compound & space group & method & remark & onset of direct absorption at 1 per μm [eV] & calculated onset above band gap [eV] & onset of direct absorption at 10 per μm [eV] & direct absorption at 589 nm [per μm] & efficiency of an ideal solar cell 0.5 μm thick by direct absorption [%] \\
\hline
Ag$_2$Ni$_3$HP$_3$O$_{12}$ & Ima2 & r²SCAN+U shifted to the HSE06 gap & - & 5.05 & 1.37 & 5.77 & 0.00 & 0.0 \\
rutile hafnium oxide & - & r²SCAN shifted to the HSE06 gap & - & 6.25 & 0.61 & 6.70 & 0.00 & 0.0 \\
Ra2NiF6 & I4/mmm & r²SCAN+U shifted to the HSE06 gap & - & 6.19 & 0.06 & 6.23 & 0.00 & 0.0 \\
Bi$_2$HoLi$_3$S$_6$ & C2/m & r²SCAN shifted to the HSE06 gap & 4f levels left out & 3.15 & 0.56 & 3.32 & 0.00 & 2.9 \\
CsK2At3 & P-3m1 & r²SCAN+rVV10 shifted to the HSE06 gap & - & 3.98 & 0.03 & 4.86 & 0.00 & 0.0 \\
CsTlI2 & P4/mmm & r²SCAN+rVV10 shifted to the HSE06 gap & - & 3.87 & 0.47 & 4.31 & 0.00 & 0.1 \\
ZnNa$_2$Si$_2$O$_6$ & Fdd2 & r²SCAN shifted to the HSE06 gap & - & 5.98 & 0.09 & 7.14 & 0.00 & 0.0 \\
C10H8Br4N2Pt & Pc & r²SCAN+rVV10 shifted to the HSE06 gap & - & 3.11 & 0.08 & 3.16 & 0.00 & 3.3 \\
acetic acid (C$_2$H$_4$O$_2$) & Pna2$_1$ & r²SCAN+rVV10 shifted to the HSE06 gap & - & 7.12 & 0.04 & 8.22 & 0.00 & 0.0 \\
C$_{16}$H$_{12}$CdN$_2$O$_8$ & P2/c & r²SCAN+rVV10 shifted to the HSE06 gap & - & 4.01 & 0.06 & 4.56 & 0.00 & 0.0 \\
LaYO$_2$CN$_2$ & P3m1 & r²SCAN shifted to the HSE06 gap & - & 5.35 & 0.23 & 5.63 & 0.00 & 0.0 \\
Zr$_3$Dy$_4$O$_{12}$ & P-1 & r²SCAN shifted to the HSE06 gap & 4f levels left out & 5.97 & 0.15 & 6.31 & 0.00 & 0.0 \\
BaCaBe$_2$B$_2$O$_6$F$_2$ & P-3c1 & r²SCAN shifted to the HSE06 gap & - & 8.19 & 0.33 & 8.60 & 0.00 & 0.0 \\
ZrLuF$_7$ & P2$_1$ & r²SCAN shifted to the HSE06 gap & - & 8.51 & 0.14 & 8.73 & 0.00 & 0.0 \\
CoF$_3$ (cobalt trifluoride) & C2/c & r²SCAN+U shifted to the HSE06 gap & - & 4.15 & 0.06 & 4.25 & 0.00 & 0.0 \\
CsNa(BH4)2 & R-3m & r²SCAN shifted to the HSE06 gap & - & 7.06 & 0.29 & 7.19 & 0.00 & 0.0 \\
LiCdInF6 & P42nm & r²SCAN shifted to the HSE06 gap & - & 6.78 & 0.68 & 7.40 & 0.00 & 0.0 \\
Ba(OH)I (barium hydroxide iodide) & Pnma & r²SCAN shifted to the HSE06 gap with spin–orbit coupling & - & 5.10 & 0.11 & 5.51 & 0.00 & 0.0 \\
NiCs$_4$P$_2$S$_8$ & P-1 & r²SCAN+rVV10 shifted to the HSE06 gap & - & 3.21 & 0.09 & 4.67 & 0.00 & 1.0 \\
MgLiPS$_4$ & I-4 & r²SCAN shifted to the HSE06 gap & - & 4.34 & 0.48 & 5.29 & 0.00 & 0.0 \\
YTa3O9 & Pnma & r²SCAN shifted to the HSE06 gap & - & 4.74 & 0.43 & 5.12 & 0.00 & 0.0 \\
Ca$_5$Ge$_3$O$_{11}$ & P-1 & r²SCAN shifted to the HSE06 gap & - & 5.44 & 0.25 & 6.45 & 0.00 & 0.0 \\
Rb3K4LiCl8 & C2/m & r²SCAN+rVV10 shifted to the HSE06 gap & - & 6.30 & 0.02 & 7.08 & 0.00 & 0.0 \\
V$_2$DyPmO$_8$ & I-4m2 & r²SCAN shifted to the HSE06 gap & 4f levels left out & 4.81 & 0.31 & 5.23 & 0.00 & 0.0 \\